Simulation summary

Within hybrid DFT (HSE06), monoclinic Fe2N3NaSr2 (No. 15) (-1.5% strain applied along the [100] axis) is found to have a magnetic moment per atom of 0.0 μB per atom.
orthorhombic NaSbTe2 (No. 38) (P1 ordered phase, 50% dissimilar pairs) was studied in DFT (r2SCAN), where its formation enthalpy equals -0.5 eV/atom.
Within DFT (PBEsol), B2PAs (P3m1) (-2.4% biaxial strain in the (0001) plane) is found to have a low-frequency dielectric constant of 10.
cubic AlMoNb2 (No. 225) was studied in PET-OMat-S (machine-learned potential), where its formation enthalpy equals -0.1 eV/atom.
tetragonal La2NP (No. 129) (2 GPa) was studied in vdW-DF, where its V/N equals 25 Å3/atom.
MgGaAlS3Se (Cc) was studied in DFT (PBEsol), where its hole eff. mass (directional harmonic avg.) equals 0.908 m₀ and its energy difference ΔE with respect to the P1 ordered configuration equals 38.99 meV/atom.
monoclinic Al4In2PSb5 (No. 8) was studied in PET-OMat-S (machine-learned potential), where its formation enthalpy equals -0.2 eV/atom.
hexagonal C2SiTi (No. 186) (+0.75% strain applied along the [11-20] axis) was studied in MACE-MPA-0 (machine-learned potential), where its V/N equals 12 Å3/atom.